NbPtS2Se2 (C2/m, no. 12); rVV10; density ρ 6.396 g/cm^3; mean nearest-neighbour distance 2.517 Å; unit-cell parameter a 13.02 Å; lattice parameter b 3.620 Å; unit-cell parameter c 6.245 Å; lattice angle β of the conventional cell 115.9 °
Cu2PF (P-4m2, no. 115); PBEsol; density ρ 5.471 g/cm^3; mean nearest-neighbour distance 2.165 Å; unit-cell parameter a 2.852 Å; unit-cell parameter c 6.608 Å; mean bond length between the P site and its 4 nearest neighbours 2.218 Å